* α-cristobalite SiO2(101) surface with a single-silanol density of 4.9 nm⁻², reaction Zr-O-H* + HfCl4 → Zr-O-HfCl3* + HCl (next cycle's ligand exchange; following O-H* + ZrCl4 → O-ZrCl3* + HCl and then O-ZrCl3* + H2O → O-ZrCl2(OH)* + HCl and then O-ZrCl2(OH)* + H2O → O-ZrCl(OH)2* + HCl and then O-ZrCl(OH)2* + H2O → O-Zr(OH)3* + HCl; the grafted Zr is bonded to one O and one OH of the surface), 1.63 nm² surface cell: transition-state theory on r2SCAN+rVV10 (remark: this method missed its lab check on barriers; a lower path may exist; the products lie above the transition state) log10[k(100 °C)/s⁻¹], starting from the adsorbed state -2.7, log10[k(200 °C)/s⁻¹], starting from the adsorbed state 0.7, log10[k(300 °C)/s⁻¹], starting from the adsorbed state 2.8, log10[k(400 °C)/s⁻¹], starting from the adsorbed state 4.3